Simulation summary

Compound & Symmetry & Method & Intensity reflection coefficient at 450 nm [%] & Intensity reflection coefficient at 550 nm [%] & Intensity reflection coefficient at 633 nm [%] & Intensity reflection coefficient at 650 nm [%] \\
\hline
Sr$_{2}$CuAg$_{3}$ & Fmmm, orthorhombic & r²SCAN & 58 & 64 & 59 & 59 \\
Fe$_{9}$ZnSi$_{2}$ & I4/mmm, tetragonal & r²SCAN & 52 & 58 & 56 & 55 \\
Pd$_{5}$SnBi & P4/mmm, tetragonal & r²SCAN & 54 & 60 & 63 & 64 \\
Nd$_{2}$Co$_{2}$SiC & Immm, orthorhombic & r²SCAN & 43 & 51 & 51 & 51 \\